Simulation summary

* Ga-Zn-O in the amorphous phase (Ga:Zn at. ratio 1:1), O atom (bonded to 2 Ga and 2 Zn; 2.70 Å from the defect) at an O vacancy holding one H (charge -1; as H on metal; the missing O was bonded to 2 Ga and 1 Zn; nearest metals Ga at 1.2 Å, Ga at 1.8 Å, Zn at 2.1 Å, Ga at 3.4 Å and Ga at 3.7 Å): HSE06 on r2SCAN geometries (remark: such values missed their lab check; a learned potential made the glass; metals trap two of the electrons) quadrupole coupling C_Q of ¹⁷O 3.10 MHz
* ordered Hf₀.₅Zr₀.₅O₂ (Pc), pair made of a lanthanum atom occupying a zirconium lattice site and a strontium atom occupying a hafnium lattice site, ferroelectric orthorhombic phase with alternating (001) planes of Hf and Zr, q = 0, S = 1/2, near-C1 symmetry: DFT-HSE06 (remark: the defect's images may have set the spin's place) net spin on all the Hf atoms -0.01 electrons, net spin on all the La atoms 0.01 electrons, net spin on all the O atoms 1.03 electrons, net spin on all the Sr atoms 0.00 electrons, net spin on all the Zr atoms -0.03 electrons
* interstitial hydrogen near the interface between GeO₂ and Ge(111), 5.8 Å into the amorphous GeO2 from interface 1, bonded to 1 O at charge +1, bonded to 1 O at charge -1, Fermi level at the VBM of Ge, against H2 molecules: DFT-r2SCAN (remark: one site in one model; includes a wider rearrangement of the stack; the H stays a proton, with its electrons on the stack's own atoms; not checked against measurements) formation energy (charge -1) 1.17 eV
* amorphous In-Ga-Zn oxide (In:Ga:Zn = 2:1:2), Zn atom (bonded to 4 O; to 5 O without the defect; 3.17 Å from the defect) at an O vacancy (charge +2; the missing O was bonded to 3 In; nearest metals In at 2.3 Å, In at 2.4 Å, In at 2.5 Å, Zn at 3.2 Å and In at 3.4 Å): HSE06 on r2SCAN geometries (remark: such values missed their lab check; a learned potential made the glass; includes a lasting rearrangement of the glass) quadrupole coupling C_Q of ⁶⁷Zn 25.6 MHz
* V2AlC (P63/mmc), MAX-phase structure, in tension along [2-1-10], other stresses relaxed: DFT-r2SCAN (remark: run without spin, though a magnetic state lies lower at the highest stress) stiffness of the softest long-wavelength acoustic wave (at 12.5% tensile strain) 59.8 GPa, stiffness of the softest long-wavelength acoustic wave (at 17.5% tensile strain) 12.3 GPa
* alpha-alumina (R-3c), carbon atom occupying an aluminum lattice site, net charge -1 e: DFT-r2SCAN distance from C to O (the nearest O) 1.26 Å, stretching force constant between C and O (the nearest O) 39.0 eV/Å², distance from C to O (the 2nd nearest O) 2.00 Å, stretching force constant between C and O (the 2nd nearest O) -0.3 eV/Å², distance from C to O (the 3rd nearest O) 2.19 Å, stretching force constant between C and O (the 3rd nearest O) 0.5 eV/Å²
* interstitial H near the interface of pseudomorphic Si on Si0.75Ge0.25(001), Si₀.₇₅Ge₀.₂₅, 2.7 Å from interface 1, bonding to Si: 2 at charge +1, 1 at charge -1: DFT-HSE06 (remark: one site in one model; a metastable level; this method missed its lab check; includes rebonding) vertical level above valence band of Si0.75Ge0.25 (charge -1 to 0) 0.15 eV, relaxation energy after the vertical transition (charge -1 to 0) 0.28 eV, mass-weighted displacement ΔQ between the charge states (0/-1) 5.3 amu^½ Å
* orthorhombic rhodium silicide (Pnma), Sbᵢ migration, lattice constants ordered as b < a < c: PBEsol on r2SCAN geometries (remark: not checked against measurements) migration barrier (along [010]) 2.62 eV, migration barrier (within the (100) plane) 2.71 eV, migration barrier (in all three dimensions) 2.89 eV, solution energy at the highest saddle (against bulk Sb) 6.39 eV
* O-site Cl dopant in amorphous InGaZnO (In/Ga/Zn = 2/1/1), parent site O, CN = 3: Ga (1.84 Å), Zn (1.86 Å), In (2.14 Å): DD-PBE0 (remark: a learned potential made the glass; not checked against measurements; one site in one model; includes a lasting rearrangement of the glass) Fermi level, counted upwards from the conduction band minimum, at which the ion takes two electrons and parts into a neutral O vacancy and a distant ion (charge +1) 0.32 eV
* gaseous SiMe2(iBu), name: isobutyldimethylsilicon: binary-encounter-Bethe (BEB) theory on G0W0 levels//ωB97X-D3(BJ) (remark: not checked against measurements) total electron-impact ionization cross section at 50 eV 21.5 Å², total electron-impact ionization cross section at 70 eV 22.3 Å², total electron-impact ionization cross section at 100 eV 21.3 Å², total electron-impact ionization cross section at 200 eV 16.5 Å², total electron-impact ionization cross section at 500 eV 9.43 Å², total electron-impact ionization cross section at 1000 eV 5.66 Å²
* an extra Sn atom in amorphous LaAlO3, Fermi level at mid-gap: r2SCAN+rVV10 on r2SCAN geometries (remark: not checked against measurements; a learned potential made the glass) most stable charge state 2 e
* reactant adduct in the vapor-phase protolysis step Nb(CH₃O)₅ + N₂H₄ → Nb(NH₂NH)(CH₃O)₄ + CH₃OH, singlet spin state: r2SCAN-D4//ωB97X-D3(BJ) (remark: not checked against measurements) enthalpy at 298 K relative to the separated reactants -73.3 kJ/mol
* amorphous In-Ga oxide (In:Ga = 2:1), O atom (bonded to 2 In and 1 Ga at 1.80 to 2.17 Å), defect-free, quenched sample 7: DFT-r2SCAN (remark: such values missed their lab check; a learned potential made the glass) quadrupole coupling C_Q of ¹⁷O 5.48 MHz, field-gradient asymmetry η 0.14
* amorphous In-Ga-Zn oxide (In:Ga:Zn = 3:1:1), In atom (bonded to 5 O; to 6 O without the defect; 2.17 Å from the defect) at an O vacancy (charge +2; the missing O was bonded to 2 In and 2 Zn; nearest metals In at 2.0 Å, In at 2.2 Å, Zn at 2.6 Å, Zn at 2.9 Å and Zn at 3.1 Å): DFT-r2SCAN (remark: such values missed their lab check, which had only other elements; a learned potential made the glass; includes a lasting rearrangement of the glass) quadrupole coupling C_Q of ¹¹⁵In 107 MHz, field-gradient asymmetry η 0.76
* hydroxylated monoclinic HfO₂(-111) with 2.3 terminal and 2.3 bridging OH/nm², reaction O-H* + NiCp2 → O-Ni(C5H5)* + CpH (first ligand exchange), surface cell area 1.31 nm²: rev-vdW-DF2//r2SCAN+rVV10 (remark: not checked against measurements; a structure isn't fully relaxed) reaction energy (from the separated reactants to the separated products) -0.06 eV, desorption energy of the gaseous product 0.44 eV
* In-Ga-O in the amorphous phase (In:Ga at. ratio 1:5), O atom (bonded to 3 Ga; 2.73 Å from the defect) at an O vacancy (charge +2; the missing O was bonded to 3 Ga; nearest metals Ga at 2.2 Å, Ga at 2.3 Å, Ga at 2.3 Å, Ga at 3.4 Å and In at 3.4 Å): LAK on r2SCAN geometries (remark: such values missed their lab check; a learned potential made the glass) quadrupole coupling C_Q of ¹⁷O 5.23 MHz